Calculated properties

Calculations on K2CaSnBr6 (R3) with r2SCAN+rVV10 yield a mean K Bader volume of 22.6 Å3, a mean Ca Bader volume of 13.8 Å3, a mean Sn Bader volume of 23.3 Å3 and a mean Br Bader volume of 43.3 Å3.
With DFT-r2SCAN, we obtain for Ir₄NbLa₂Si₃ (No. 115) a mean La Bader volume of 19.7 Å3, a mean Nb Bader volume of 14.1 Å3, a mean Ir Bader volume of 22.9 Å3 and a mean Si Bader volume of 12.6 Å3.
With DFT-r2SCAN, we obtain for Ca2Mg5Au3 (Cmc21) a mean Ca Bader volume of 15.0 Å3, a mean Mg Bader volume of 10.2 Å3 and a mean Au Bader volume of 47.9 Å3.
With DFT-r2SCAN, we obtain for InZnAu₄Sc₂ (No. 166) a mean Sc Bader volume of 10.6 Å3, a mean Au Bader volume of 23.6 Å3, a mean Zn Bader volume of 13.0 Å3 and a mean In Bader volume of 17.9 Å3.
Calculations on SnNi₁₂Mn₃ (No. 123) with DFT-r2SCAN yield a mean Mn Bader volume of 10.1 Å3, a mean Ni Bader volume of 11.7 Å3 and a mean Sn Bader volume of 14.5 Å3.
Calculations on C₁₈H₁₅ClN₂ (No. 2) with r2SCAN+rVV10 yield a mean C Bader volume of 10.2 Å3, a mean H Bader volume of 6.9 Å3, a mean N Bader volume of 16.5 Å3 and a mean Cl Bader volume of 30.3 Å3.
With DFT-r2SCAN, we obtain for Ru₃ZrB (No. 221) a mean Zr Bader volume of 12.7 Å3, a mean Ru Bader volume of 16.7 Å3 and a mean B Bader volume of 6.4 Å3.
Calculations on Np₂AcNa₃Te₆ (No. 12) with r2SCAN+rVV10 yield a mean Na Bader volume of 10.3 Å3, a mean Ac Bader volume of 27.0 Å3, a mean Np Bader volume of 24.1 Å3 and a mean Te Bader volume of 50.2 Å3.
Calculations on BiLa₆Sb₂Se₃ (No. 12) with r2SCAN+rVV10 yield a mean La Bader volume of 24.2 Å3, a mean Bi Bader volume of 44.1 Å3, a mean Sb Bader volume of 43.0 Å3 and a mean Se Bader volume of 34.8 Å3.
Calculations on ordered Mg₀.₂₅Cd₀.₇₅SeO₃ (No. 2) with DFT-r2SCAN yield a mean Mg Bader volume of 4.7 Å3, a mean Cd Bader volume of 14.7 Å3, a mean Se Bader volume of 17.2 Å3 and a mean O Bader volume of 14.6 Å3.
With DFT-r2SCAN, we obtain for Ti3Fe2 (P4/mmm) a mean Ti Bader volume of 11.5 Å3 and a mean Fe Bader volume of 16.5 Å3.
Calculations on Al₃PdY₃Ge₂ (No. 189) with DFT-r2SCAN yield a mean Y Bader volume of 15.8 Å3, a mean Pd Bader volume of 30.2 Å3, a mean Al Bader volume of 13.6 Å3 and a mean Ge Bader volume of 30.0 Å3.
Calculations on Ir₆MnV₃ (No. 11) with DFT-r2SCAN yield a mean V Bader volume of 8.8 Å3, a mean Mn Bader volume of 9.8 Å3 and a mean Ir Bader volume of 16.9 Å3.
Calculations on ThC₂O₆ (No. 15) with DFT-r2SCAN yield a mean Th Bader volume of 16.6 Å3, a mean C Bader volume of 3.1 Å3 and a mean O Bader volume of 13.9 Å3.
Calculations on Sn₃Ga₃In (No. 148) with DFT-r2SCAN yield a mean In Bader volume of 23.7 Å3, a mean Ga Bader volume of 20.7 Å3 and a mean Sn Bader volume of 27.5 Å3.
With r2SCAN+rVV10, we obtain for C₉H₁₆N₂O₇S (No. 4) a mean C Bader volume of 8.5 Å3, a mean H Bader volume of 5.1 Å3, a mean O Bader volume of 18.0 Å3, a mean N Bader volume of 11.6 Å3 and a mean S Bader volume of 5.0 Å3.
With DFT-r2SCAN, we obtain for Rh₄Sc (No. 87) a mean Sc Bader volume of 9.3 Å3 and a mean Rh Bader volume of 16.0 Å3.
With DFT-r2SCAN, we obtain for InZnAg₄ (No. 12) a mean Ag Bader volume of 18.1 Å3, a mean Zn Bader volume of 14.3 Å3 and a mean In Bader volume of 18.7 Å3.
Calculations on GaZn₂Ir₄Hf (No. 123) with DFT-r2SCAN yield a mean Hf Bader volume of 11.1 Å3, a mean Ir Bader volume of 18.7 Å3, a mean Zn Bader volume of 10.0 Å3 and a mean Ga Bader volume of 10.0 Å3.
Calculations on CuLi₃F₆ (No. 33) with DFT-r2SCAN yield a mean Li Bader volume of 2.9 Å3, a mean Cu Bader volume of 7.0 Å3 and a mean F Bader volume of 13.6 Å3.
With DFT-r2SCAN, we obtain for MgSi₂B₁₂ (No. 62) a mean Mg Bader volume of 5.3 Å3, a mean Si Bader volume of 9.1 Å3 and a mean B Bader volume of 9.8 Å3.
With r2SCAN+rVV10, we obtain for YNa₂SbSe₄ (No. 10) a mean Na Bader volume of 9.6 Å3, a mean Y Bader volume of 15.2 Å3, a mean Sb Bader volume of 21.7 Å3 and a mean Se Bader volume of 36.6 Å3.
Calculations on V₃BiSr₃O₁₂ (No. 12) with DFT-r2SCAN yield a mean Sr Bader volume of 16.5 Å3, a mean Bi Bader volume of 17.1 Å3, a mean V Bader volume of 7.3 Å3 and a mean O Bader volume of 15.0 Å3.
With DFT-r2SCAN, we obtain for PdPt6Zn2 (C2/m) a mean Pd Bader volume of 14.1 Å3, a mean Pt Bader volume of 16.6 Å3 and a mean Zn Bader volume of 10.1 Å3.